Simulation summary

Task: estimate the HISS result for interstitial H atom in the vicinity of the a-Al2O3/a-In3GaZn2O8 interface (site in a-Al2O3 at 3.2 Å from interface no. 1, bound to 1 O in the +1 state and to 2 Al plus 1 Zn in the -1 state) (remark: one site in one model; shallow levels aren't counted).
Answer: stable charge state across the a-In3GaZn2O8 band gap 1 e

Q: What does HSE06 hybrid DFT give for interstitial H atom in the vicinity of the a-HfO2/a-In3GaZn2O8 interface (on the a-In3GaZn2O8 side, 0.8 Å from interface 2, bonds: 1 O at charge +1, 1 In at charge -1) (remark: one site in one model; shallow levels aren't counted)?
A: The stable charge state across the a-In3GaZn2O8 band gap is 1 e.